Simulation summary

We ran DD-PBE0 on HSE06 geometries on N substituting for O paired with N substituting for O in ZnO (charge -1, spin 1/2, about Cs symmetry, nucleus: Zn with 1 N at 1.93 Å and 3 O at 2.00 to 2.02 Å, 1.93 Å from the atom with the most spin) (remark: the isotropic part lacks core polarization) and found that its isotropic ⁶⁷Zn hyperfine coupling a is -16.3 MHz and its axial ⁶⁷Zn hyperfine coupling b (A∥ = a + 2b) is 1.22 MHz. We ran rev-vdW-DF2 on the reaction CH3C(O)CHCHCHCH* + O* → CH3C(O)CHCHCHC* + OH* on Ru(0001) (remark: not checked against measurements) and found that its reaction energy (each species adsorbed separately) is 0.38 eV. When an O atom (in C6H20HfN3O3Zr; bonded to Hf and Zr) of the adsorbed product of the step Hf-O-H* + Zr(NMe2)4 → Hf-O-Zr(NMe2)3* + HNMe2 (earlier: HfCl4 binds at O-H and loses Cl as HCl, then H2O replaces the grafted group's Cl with OH, releasing HCl (three times)) on (101)-oriented α-cristobalite SiO2 with a single-silanol surface concentration of 4.9 × 10¹⁴ cm⁻² (adsorption density 0.61 nm⁻²) is calculated with HSE06 ΔSCF on r2SCAN+rVV10 geometries (remark: not checked against measurements; the product may have lower forms), the core-level O 1s binding-energy shift (relative to O bonded to 2 H in gaseous H2O) is -4.42 eV. When gaseous Ir(EtCp)(CO)⁻ (doublet, anion of: carbonyl(ethylcyclopentadienyl)iridium) is calculated with ωB97X-D3(BJ), the Hirshfeld charge on the Ir atom is -0.14 e, the Hirshfeld charge on the ethylcyclopentadienyl ligand is -0.48 e, the Hirshfeld charge on the carbonyl ligand is -0.39 e, the Hirshfeld spin population on the Ir atom is 0.69, the Hirshfeld spin population on the ethylcyclopentadienyl ligand is 0.15 and the Hirshfeld spin population on the carbonyl ligand is 0.15. When gaseous WOCl (name: chlorooxotungsten) is calculated with binary-encounter-Bethe (BEB) theory on Hartree-Fock orbitals with an ωB97M-V threshold (remark: not checked against measurements; Hartree-Fock's electronic state may differ from DFT's), the electron-impact ionization rate coefficient (Maxwellian electrons, kT = 2 eV) is 2.1e-16 m³/s, the electron-impact ionization rate coefficient (Maxwellian electrons, kT = 3 eV) is 1.7e-15 m³/s, the electron-impact ionization rate coefficient (Maxwellian electrons, kT = 5 eV) is 1.2e-14 m³/s and the electron-impact ionization rate coefficient (Maxwellian electrons, kT = 10 eV) is 6.1e-14 m³/s. We ran ωB97M-V//r2SCAN+rVV10 on the reaction O-H* + ZnEt2 → O-ZnEt* + C2H6 (first ligand exchange) on hydroxylated α-Al2O3(0001), with 15.3 bridging OH per nm² (1.37 nm² cell) (remark: r2SCAN+rVV10 missed its lab check on barriers) and found that its activation barrier (from the adsorbed state) is 0.84 eV, its transition-state energy (relative to the separated reactants) is -0.09 eV, its reverse barrier (from the adsorbed products) is 1.87 eV and its overall barrier (largest rise from any state to a later one, desorption included) is 0.84 eV. We ran scalar-relativistic r2SCAN on an isolated system of one neutral antimony atom and one neutral lutetium atom (lowest electronic state identified) and found that its energy of the next electron configuration found above the lowest (1.5 Å apart) is 0.40 eV, its energy of the next electron configuration found above the lowest (1.6 Å apart) is 0.81 eV, its energy of the next electron configuration found above the lowest (1.8 Å apart) is 0.94 eV, its energy of the next electron configuration found above the lowest (2 Å apart) is 0.95 eV and its energy of the next electron configuration found above the lowest (2.4 Å apart) is 0.58 eV. When an O atom (bonded to 2 Hf at 2.08 Å and 1 La at 2.57 Å; 0.3 Å into the amorphous La2O3 from the interface) in a stack of amorphous La2O3 on amorphous HfO2 is calculated with HSE06 (remark: one small model of the interface), the intrinsic-atomic-orbital (IAO) charge of O (ground state) is -0.80 e. We ran detailed balance with unit sticking on optB88-vdW//rev-vdW-DF2 on C2H4* on Si-terminated Mo3Si(110) (remark: the same calculation in rev-vdW-DF2 missed its lab check on binding energies) and found that its log10 of the desorption rate constant in s⁻¹ (200 °C) is 9.1, its log10 of the desorption rate constant in s⁻¹ (300 °C) is 10.4 and its log10 of the desorption rate constant in s⁻¹ (400 °C) is 11.2. We ran r2SCAN with HSE06 band edges on P in an interstitial position in rutile (TiO2) (atoms exchanged with reservoirs of the pure elements) (remark: a lower state may be missing; an unsure finite-size correction; not checked against measurements) and found that its formation energy with Fermi level in mid gap is -4.93 eV and its most stable charge with Fermi level in mid gap is 5 e. We ran r²SCAN on fcc Ir(111) leads across roughly 10 Å of liquid-quenched TiN (most stable of 3 small sampled cells, bottom-to-top order, close-packed rows aligned, the two electrodes aligned) (remark: a learned potential made the glass; the film is partly ordered) and found that its mean Bader charge of the interlayer's Ti atoms is 1.81 e and its mean Bader charge of the interlayer's N atoms is -1.60 e. We ran RPBE//rev-vdW-DF2 on the reaction ring-C6* → chain-C6* on Si-terminated IrSi(011) (axes b < a < c) (chain-C6: a chain of bare carbon atoms, ring-C6: a ring of bare carbon atoms) (remark: not checked against measurements) and found that its reaction energy (each species adsorbed separately) is -0.59 eV. When the gas-phase dissociation GeCl3(dmp)⁻ → GeCl2(dmp)⁻ (rearranged) + Cl (dmp: 3-dimethylaminopropyl) is calculated with ωB97M-V//ωB97X-D3(BJ) (remark: not checked against measurements), the dissociation energy at 0 K is 2.45 eV. When a Zn atom (neighbours O at 1.88, 1.91, 2.04 and 2.12 Å; nearest metal Zn at 2.80 Å; 2.62 Å from the defect) at an O vacancy (charge +1; the missing O was bonded to 1 Ga and 2 Zn; nearest metals Ga at 1.6 Å, Zn at 1.7 Å, Zn at 2.6 Å, Ga at 3.0 Å and Zn at 3.7 Å) in amorphous phase of In-Ga-Zn-O with 1:3:6 cation stoichiometry is calculated with HSE06 on r2SCAN geometries (remark: not checked against measurements; a learned potential made the glass; the isotropic part lacks core polarization; this form is never the stable one in HSE06), the isotropic ⁶⁷Zn hyperfine coupling is -5.8 MHz, the principal ⁶⁷Zn hyperfine value (smallest in size) is -5.7 MHz, the principal ⁶⁷Zn hyperfine value (middle in size) is -5.8 MHz and the principal ⁶⁷Zn hyperfine value (largest in size) is -6.0 MHz. We ran PBE0-D4//rev-vdW-DF2 on the sublimation Al2(tBu)4(CH5N2)2(s) → Al2(tBu)4(CH5N2)2(g) (CH5N2 has SMILES C[N-]N) (disordered molecular crystal modeled as ordered, space group P21/c, 2 formula units in the primitive cell) (remark: the same calculation in rev-vdW-DF2 missed its lab check on differences between like compounds) and found that its static sublimation energy (no vibrations) is 104.0 kJ/mol, its sublimation enthalpy at 298 K (estimated as the static energy minus 2RT) is 99.0 kJ/mol and its D4 dispersion part of the static sublimation energy is 122.5 kJ/mol. When the elementary step SiFCH3* + * → CH3* + SiF* on Si-terminated TaSi2(10-12) is calculated with RPBE//rev-vdW-DF2 (remark: not checked against measurements), the reaction energy (each species adsorbed separately) is -0.06 eV. When a Zn atom (bonded to 4 O at 1.89 to 2.02 Å) in amorphous InGaZnO4 with a low mass density of 5.24 g cm⁻³ (defect-free quenched configuration #4) is calculated with LAK on r2SCAN geometries (remark: such values missed their lab check; a learned potential made the glass; the sign means little, as η is near 1), the quadrupole coupling C_Q of ⁶⁷Zn is 20.3 MHz. When F in an interstitial position in 4H-SiC (4H, q = +1) is calculated with r²SCAN (remark: such values missed their lab check; the frozen core may make Si's shifts 10 to 20% too large), the initial-state Si 2p binding-energy shift from the perfect crystal (one atom 1.7 Å from the defect's centre) is 1.35 eV, the initial-state Si 2p binding-energy shift from the perfect crystal (one atom 2.4 Å from the defect's centre) is 0.40 eV, the initial-state Si 2p binding-energy shift from the perfect crystal (one atom 2.5 Å from the defect's centre) is 0.38 eV, the initial-state Si 2p binding-energy shift from the perfect crystal (one atom 2.8 Å from the defect's centre) is 0.36 eV, the initial-state Si 2p binding-energy shift from the perfect crystal (one atom 2.9 Å from the defect's centre) is 0.43 eV and the initial-state Si 2p binding-energy shift from the perfect crystal (one atom 3.0 Å from the defect's centre) is 0.43 eV. We ran PBEsol on r2SCAN+rVV10 geometries on an orthorhombic (Pca2_1) Hf0.5Zr0.5O2(001) ferroelectric capacitor with Mo(110) electrodes at zero bias (6-cation-layer monodomain ordered-alloy film, abrupt interfaces, body-centered cubic molybdenum strained to match, cubic fluorite as the polarization reference) (remark: the same calculation in HSE06 missed its lab check; the film is so thin that its interfaces distort its middle) and found that its electron barrier (interface that the polarization points away from) is 1.31 eV, its electron barrier (interface that the polarization points toward) is 1.17 eV, its hole barrier (interface that the polarization points away from) is 2.75 eV and its hole barrier (interface that the polarization points toward) is 2.89 eV. We ran B3LYP-D4/C-PCM on the third transition state in the aqueous cleavage of the Sn-O bond of Sn(OH)3-OSn(OH)3 (a cluster model of SnO2) by H2SO4 (3 further explicit waters, etchant at 1 mol/L, its parts already together, a path on which the metal first binds the new group; at this point: Sn-O breaks) and found that its Sn-O distance (bond to the leaving group) is 2.911 Å and its magnitude of the imaginary frequency is 94 cm-1. We ran scalar-relativistic r2SCAN on an isolated system of one neutral rubidium atom and one neutral lead atom (lowest electronic state identified) and found that its highest occupied orbital energy (0.35 Å apart) is -3.54 eV, its highest occupied orbital energy (0.4 Å apart) is -3.17 eV, its highest occupied orbital energy (0.45 Å apart) is -3.16 eV, its highest occupied orbital energy (0.5 Å apart) is -3.72 eV, its highest occupied orbital energy (0.6 Å apart) is -2.98 eV and its highest occupied orbital energy (0.7 Å apart) is -3.17 eV. When the reaction CH2OH* → HCHO* + H* on Al/Ir-terminated IrAl(110) is calculated with optB88-vdW//rev-vdW-DF2 (remark: the same calculation in rev-vdW-DF2 missed its lab check), the activation barrier from the adsorbed reactant is 0.49 eV. We ran HSE06 on Ga substituting for Hf in HfZrO4 (space group Pc, No. 7) (total magnetic moment 0 μB for q = -1 and 1 μB for q = -2) (remark: one charge is never the lowest (negative U); the host itself traps this carrier about as well) and found that its transition level above valence band (-1/-2) is 5.46 eV and its transition level below conduction band (-1/-2) is 0.16 eV. When gaseous InH3(PMe3) (name: trihydrido(trimethylphosphine)indium) is calculated with PBE0-D3(BJ)//ωB97X-D3(BJ) (remark: not checked against measurements; the ion is at best metastable), the anion vertical detachment energy (the anion is in loosely held pieces) is 1.45 eV.